First-principles data

tetragonal Pt-Cu-Ga compound Pt2CuGa [I4/mmm, tetragonal], (100) facet, 7.9 Å thick | r²SCAN | N(E) within ~0.2 eV of E_F 0.388 states/eV per atom
monoclinic rubidium superoxide (RbO2) [C2/c, monoclinic] | r²SCAN | N(E) within ~0.2 eV of E_F 1.701 states/eV per atom
orthorhombic Y-Al compound YAl [Cmcm, orthorhombic], (001) facet, 11.0 Å thick | HSE06 | N(E) within ~0.2 eV of E_F 0.616 states/eV per atom
La2Y2Ge2O [I4/mmm], (100) surface, 4.5 Å film | HSE06 | N(E) within ~0.2 eV of E_F 0.637 states/eV per atom
tetragonal Mg-La-In compound Mg2La3In [P4/mmm, tetragonal], (110) facet, 8.3 Å thick | HISS | N(E) within ~0.2 eV of E_F 0.913 states/eV per atom
tetragonal Zr-Ti-Ag compound ZrTiAg [I4mm, tetragonal], (110) facet, 8.7 Å thick | r²SCAN | N(E) within ~0.2 eV of E_F 1.308 states/eV per atom
Ru4Ni [Immm] | r2SCAN+rVV10 | N(E) within ~0.2 eV of E_F 0.906 states/eV per atom
hexagonal Ti-Co compound Ti4Co3 [P63/m, hexagonal], (0001) facet, 4.2 Å thick | vdW-DF-cx | N(E) within ~0.2 eV of E_F 1.023 states/eV per atom